Computed values

Calculations on CdSiO3 (R-3) (keeping the ZnSiO3 lattice) with PET-OMat-S (machine-learned potential) yield an elastic modulus C44 of 67.12 GPa, a Poisson's ratio (Hill) of 0.368, an aggregate compressional wave velocity VP of 7.944 km/s, a polycrystalline transverse sound velocity of 3.627 km/s and a Debye characteristic temperature from elastic data of 577.8 K.
With rev-vdW-DF2, we obtain for BiInOS2 (P4/nmm) a computed bandgap energy of 0.89 eV.
With SevenNet-l3i5 (machine-learned potential), we obtain for Ga7AlP4As4 (R3m) (remark: without LO-TO splitting) a highest Γ-point phonon frequency of 418 cm^-1.
Calculations on GaB4AsSb4 (Cm) with MACE-MPA-0 (machine-learned potential) yield a G_VRH of 39.98 GPa, a VRH-averaged elastic modulus E of 104.8 GPa, a Poisson's ratio (Hill) of 0.311, a Vickers hardness predicted by an empirical model of 6.036 GPa, an aggregate compressional wave velocity VP of 5.006 km/s and a polycrystalline transverse sound velocity of 2.621 km/s.
Calculations on CoAu4Cu3 (P3m1) with EAM (force field) (remark: without LO-TO splitting) yield a highest Γ-point phonon frequency of 219 cm^-1.
Calculations on CsBi2 (Fd-3m) (keeping the RbBi2 lattice) with PBEsol yield a bulk modulus B0 of 39 GPa.
With r2SCAN, we obtain for WTa2Al8 (C2/m) (under uniaxial strain of -3% in the [001] direction, other dimensions fixed) a density of states within about 0.4 eV of the Fermi energy of 0.334 states/eV per atom, a ΔE vs. the undeformed cell of 11.54 meV per atom and a uniaxial normal stress (compression negative) of -8.244 GPa.
Calculations on K2Te5 (C2/m) with MACE-MPA-0 (machine-learned potential) yield a G_VRH of 4.00 GPa, a VRH-averaged elastic modulus E of 10.81 GPa, a Poisson's ratio (Hill) of 0.352, an aggregate compressional wave velocity VP of 2.005 km/s, a polycrystalline transverse sound velocity of 0.959 km/s and a Debye characteristic temperature from elastic data of 94.61 K.
With OFR2, we obtain for MnFe5Cd4 (P4/mmm) (remark: doubtful: it includes the strain energy of another functional's geometry) an E_f of 0.34 eV/atom.
With LDA, we obtain for Ag3In2 (P-3m1) a bulk modulus B0 of 93 GPa.
Calculations on C20H16Br2 (P-1) ((001) in-plane biaxial strain of -0.8%) with DSH yield a computed bandgap energy of 5.58 eV.
With r2SCAN, we obtain for Cs3TaSe4 (I-42m) an effective mass of electrons of 0.94 m₀.